DFT results

According to CCSD(T)//ωB97X-D3(BJ), the gas-phase ion-pair formation e⁻ + GeH3(NEtMe) → GeH2(NEtMe)⁺ + H⁻ + e⁻ (remark: not checked against measurements) has a thermochemical threshold energy at 0 K of 8.97 eV.
According to CCSD(T)//ωB97X-D3(BJ), the gas-phase dissociative electron attachment e⁻ + AlMe(OH)2 → AlMe(OH) + OH⁻ (remark: not checked against measurements) has a thermochemical threshold energy at 0 K of 3.81 eV.
At the B2GP-PLYP-D3(BJ)//ωB97X-D3(BJ) level, the gas-phase dissociative electron attachment e⁻ + SnMe3(acac) → SnMe3 + acac⁻ (acac: acetylacetonato) (remark: not checked against measurements) shows a thermochemical threshold energy at 0 K of 0.58 eV.
At the PBE0-D3(BJ)//ωB97X-D3(BJ) level, dissociative electron attachment to gas-phase S(NH2)2 forming NH2⁻ and H2NS (remark: not checked against measurements) shows a thermochemical threshold energy at 0 K of 1.94 eV.
According to PBE0-D3(BJ)//ωB97X-D3(BJ), the electron-attachment-induced fragmentation of vapor-phase IrBr4 into IrBr3⁻ and neutral Br (remark: not checked against measurements; a ground state's spin is unsure) has a thermochemical threshold energy at 0 K of -1.33 eV.
According to r2SCAN-D4//ωB97X-D3(BJ), the gas-phase dissociative ionization e⁻ + SiCpF3 → SiF3 + Cp⁺ + 2 e⁻ (remark: not checked against measurements) has a thermochemical threshold energy at 0 K of 11.42 eV.
At the CCSD(T)//ωB97X-D3(BJ) level, the gas-phase dissociative electron attachment e⁻ + (SiMeCl2)2 → CH3SiCl2SiCl2CH2 + H⁻ (parent molecule: 1,1,2,2-tetrachloro-1,2-dimethyldisilane) (remark: not checked against measurements) shows a thermochemical threshold energy at 0 K of 3.61 eV.
At the B2GP-PLYP-D3(BJ)//ωB97X-D3(BJ) level, the gas-phase dissociative electron attachment e⁻ + RhCp(C2Me2) → Rh(C2Me2) + Cp⁻ (C2Me2: 2-butyne) (remark: not checked against measurements) shows a thermochemical threshold energy at 0 K of 2.27 eV.
At the B2GP-PLYP-D3(BJ)//ωB97X-D3(BJ) level, the gas-phase dissociative ionization e⁻ + PMe2(OSiMe3) → PMe2 + OSiMe3⁺ (rearranged) + 2 e⁻ (remark: not checked against measurements) shows a thermochemical threshold energy at 0 K of 10.21 eV.
According to r2SCAN-D4//ωB97X-D3(BJ), the gas-phase dissociative ionization e⁻ + AlMe(OiPr) → Al(OiPr) + CH3⁺ + 2 e⁻ (remark: not checked against measurements) has a thermochemical threshold energy at 0 K of 11.64 eV.
At the B2GP-PLYP-D3(BJ)//ωB97X-D3(BJ) level, the gas-phase ion-pair formation e⁻ + Al(MeCp)Me2 → AlMe2⁺ + MeCp⁻ + e⁻ (remark: not checked against measurements) shows a thermochemical threshold energy at 0 K of 7.78 eV.
According to CCSD(T)//ωB97X-D3(BJ), the gas-phase dissociative ionization e⁻ + SiMe3(iPr) → SiMe2(iPr)⁺ + CH3 + 2 e⁻ (remark: not checked against measurements) has a thermochemical threshold energy at 0 K of 10.09 eV.
At the CCSD(T)//ωB97X-D3(BJ) level, the gas-phase ion-pair formation e⁻ + Li(allyl) → Li⁺ + allyl⁻ + e⁻ (remark: not checked against measurements) shows a thermochemical threshold energy at 0 K of 7.06 eV.
At the PBE0-D3(BJ)//ωB97X-D3(BJ) level, the gas-phase dissociative ionization e⁻ + RhF2Cl → RhFCl + F⁺ + 2 e⁻ (remark: not checked against measurements) shows a thermochemical threshold energy at 0 K of 20.30 eV.
At the r2SCAN-D4//ωB97X-D3(BJ) level, the O⁻ + Co(OH)⁺ ion-pair channel of gas-phase CoO(OH) under electron impact (remark: not checked against measurements) shows a thermochemical threshold energy at 0 K of 11.52 eV.
According to PBE0-D3(BJ)//ωB97X-D3(BJ), the gas-phase ion-pair formation e⁻ + Al(vinyl)2 → Al(vinyl)⁺ + C2H3⁻ + e⁻ (remark: not checked against measurements) has a thermochemical threshold energy at 0 K of 9.48 eV.
At the ωB97M-V//ωB97X-D3(BJ) level, the electron-attachment-induced fragmentation of vapor-phase CF3CHO into CF3CO⁻ and neutral H (parent molecule: trifluoroacetaldehyde) (remark: not checked against measurements) shows a thermochemical threshold energy at 0 K of 2.29 eV.
At the ωB97M-V//ωB97X-D3(BJ) level, the gas-phase dissociative ionization e⁻ + WCl5(PMe3) → WCl5 + PMe3⁺ + 2 e⁻ (remark: not checked against measurements) shows a thermochemical threshold energy at 0 K of 9.32 eV.
According to B2GP-PLYP-D3(BJ)//ωB97X-D3(BJ), the gas-phase dissociative ionization e⁻ + SiMe(OEt) → SiMe⁺ + OEt + 2 e⁻ (remark: not checked against measurements; a structure keeps a stray imaginary mode) has a thermochemical threshold energy at 0 K of 11.65 eV.
According to B2GP-PLYP-D3(BJ)//ωB97X-D3(BJ), the gas-phase ion-pair formation e⁻ + RhI(CO)3 → RhI(CO)2⁻ + CO⁺ + e⁻ (remark: not checked against measurements) has a thermochemical threshold energy at 0 K of 13.00 eV.
At the PBE0-D3(BJ)//ωB97X-D3(BJ) level, the gas-phase electron-impact dissociative ionization GaHI2 + e⁻ → I⁺ + GaHI + 2e⁻ (remark: not checked against measurements) shows a thermochemical threshold energy at 0 K of 13.39 eV.
According to ωB97M-V//ωB97X-D3(BJ), the Cl⁻ + CuH⁺ ion-pair channel of gas-phase CuHCl under electron impact (remark: not checked against measurements) has a thermochemical threshold energy at 0 K of 8.29 eV.
At the PBE0-D3(BJ)//ωB97X-D3(BJ) level, the gas-phase dissociative ionization e⁻ + MoCl3(NMe2) → MoCl3⁺ + NMe2 + 2 e⁻ (remark: not checked against measurements) shows a thermochemical threshold energy at 0 K of 11.78 eV.
At the ωB97M-V//ωB97X-D3(BJ) level, the gas-phase dissociative ionization e⁻ + W(NtBu)(NMe2) → W(NtBu)⁺ + NMe2 + 2 e⁻ (remark: not checked against measurements; a ground state's spin is unsure) shows a thermochemical threshold energy at 0 K of 10.08 eV.